Calculated properties

Calculations on the gas-phase dissociative ionization e⁻ + SiF2(NHMe) → SiF2⁺ + NHMe + 2 e⁻ with PBE0-D3(BJ)//ωB97X-D3(BJ) (remark: not checked against measurements) yield a thermochemical threshold energy at 0 K of 12.97 eV.
With binary-encounter-Bethe (BEB) theory on Hartree-Fock orbitals with an ωB97M-V threshold, we obtain for gaseous CdF2 (name: cadmium difluoride) (remark: not checked against measurements) a total electron-impact ionization cross section at 15 eV of 0.0740 Å², a total electron-impact ionization cross section at 20 eV of 0.880 Å², a total electron-impact ionization cross section at 30 eV of 2.58 Å², a total electron-impact ionization cross section at 50 eV of 4.56 Å², a total electron-impact ionization cross section at 70 eV of 5.42 Å² and a total electron-impact ionization cross section at 100 eV of 5.85 Å².
Calculations on HF/c-TaN(100), clean surface, distorted (coverage 0.65 per nm², reacted: split into F (on Ta) and H (on Ta), 1 F-H bond opened) with r2SCAN+rVV10 (remark: the thin slab distorts; the surface is metastable, as it has a lower form) yield a net Bader charge on the adsorbate's original atoms of -1.16 e and a work function change on adsorption of 0.48 eV.
With HSE06, we obtain for As on Hf's site in monoclinic HfO2 (space group P21/c) (charge -2, spin 1/2, about C1 symmetry, nucleus: O with 3 Hf at 2.04 to 2.14 Å, 3.31 Å from the atom with the most spin) (remark: this charge is never the stable one) a principal ¹⁷O hyperfine value (smallest in size) of -10.1 MHz, a principal ¹⁷O hyperfine value (middle in size) of -10.3 MHz, a principal ¹⁷O hyperfine value (largest in size) of -19.2 MHz and a core-polarization part of the isotropic ¹⁷O hyperfine coupling of 2.12 MHz.
With RPBE-D3//r2SCAN+rVV10, we obtain for Zr(NEtMe)4 adsorbed on bare α-quartz SiO2(0001), closed by siloxane bridges (molecular adsorption, coverage 0.70 nm⁻²) (remark: not checked against measurements) an adsorption energy (negative if bound) of -0.84 eV.
With r2SCAN, we obtain for interstitial Zn in a-SiN:H with 20 at.% H (charge q = 0, average of all cells) (remark: not checked against measurements; the glass is a bond-switching model; a lower path may be missing; the guest binds to a flaw of the glass in some cells) a barrier to migrate 10 Å from its lowest site of 2.34 eV.
Calculations on the gas-phase dissociation PEt2⁻ → PEt⁻ + C2H5 with ωB97M-V//ωB97X-D3(BJ) (remark: not checked against measurements) yield a dissociation energy at 0 K of 2.84 eV.
Calculations on the reaction N-H* + BCl3 → N-BCl2* + HCl on a-Si2N2O with mixed termination (1.7 NH2 + 3.4 OH + 3.4 NH per nm²) (1.18 nm² surface unit cell, gas-phase pressure of 10 Pa) with transition-state theory on HSE06-D3(BJ)//r2SCAN+rVV10 (remark: r2SCAN+rVV10 missed its lab check on sticking probabilities; includes a surface proton's move; its edge-sharing tetrahedra may be unusually reactive; one patch of a glass that a learned potential made; the adsorbed by-product has given its proton to another atom; the slab has a lower form; with estimated vibrations) yield a log10 of the net rate per site in s⁻¹, ignoring competing reactions (150 °C) of 4.1, a log10 of the net rate per site in s⁻¹, ignoring competing reactions (250 °C) of 4.3, a log10 of the net rate per site in s⁻¹, ignoring competing reactions (350 °C) of 4.3 and a log10 of the net rate per site in s⁻¹, ignoring competing reactions (450 °C) of 4.2.
Calculations on the reaction BH3(g) → BH2* + H* (dissociative adsorption) at two neighbouring top atoms (bare Si and bare Si) on H-terminated Si(111) except at the reaction site (in-plane supercell area 1.15 nm²) with r2SCAN+rVV10 yield a zero-point correction to the adsorption energy before reaction of 0.05 eV and a zero-point correction to the reaction energy (from the separated reactants to the product) of 0.06 eV.
Calculations on an O atom (bonded to 2 Si at 1.61 to 1.64 Å with an angle of 137°; 2.6 Å from the defect's centre; 5.4 Å into the amorphous SiO2 from the interface) at an O vacancy (charge 0; 4.7 Å into the amorphous SiO2 from the interface) in a stack of SiO2/Si0.75Ge0.25(110) system with the in-plane lattice parameter fixed to that of Si with PBEsol ΔSCF on HSE06 geometries (remark: atoms' shifts narrowly missed their lab check; one small model of the interface) yield a core-level O 1s binding-energy shift (relative to the same atom without the defect) of -0.28 eV, an initial-state part of the O 1s shift (relative to the same atom without the defect) of -0.05 eV and a final-state (screening) part of the O 1s shift (relative to the same atom without the defect) of -0.23 eV.
With ωB97X-D3(BJ), we obtain for gaseous LaO(OH)⁺ (doublet, cation of: hydroxooxolanthanum) a Hirshfeld charge on the La atom of 1.49 e, a Hirshfeld charge on the lone O on the central La of -0.28 e, a Hirshfeld charge on the hydroxo ligand of -0.21 e, a Hirshfeld spin population on the La atom of 0.04, a Hirshfeld spin population on the lone O on the central La of 0.94 and a Hirshfeld spin population on the hydroxo ligand of 0.02.
Calculations on the reaction PH3(g) → PH2* + H* (dissociative adsorption) at the two atoms of one dimer (bare Si and bare Si) on clean Si(001)-(2×1) with a single substitutional Sb in the top layer, at the nearest equivalent site not directly bonded to the reaction site (in-plane supercell area 2.36 nm²) with r2SCAN+rVV10 yield a zero-point correction to the transition-state energy (relative to the separated reactants) of 0.00 eV and a zero-point correction to the reaction energy (from the separated reactants to the product) of 0.06 eV.